Computed values

crystal, space group, system, functional, remark, ΔE_f [eV]
ordered TiSi0.5Ge0.5, C2/m, "neutral vacant Ti site (Va_Ti), 28-atom supercell, referenced to the pure elements", r²SCAN, doubtful: the cell's symmetry or starting geometry may have kept it from a lower structure, 1.9
CsCl-type CsH, Pm-3m, "neutral Cs vacancy, 32-atom cell, Cs-rich", PBE+D3(BJ), doubtful: it includes the strain energy of another functional's geometry, 2.2
Ba2 Hf1 O4, I4/mmm, "neutral Ba self-interstitial (Ba_i), 35-atom supercell, referenced to the pure elements", SevenNet-0 (machine-learned potential), -, 3.7
Li3AsO4, Pmn21, "neutral Li interstitial, 32-atom cell, from the pure elements", r2SCAN+D4, doubtful: it includes the strain energy of another functional's geometry, 1.3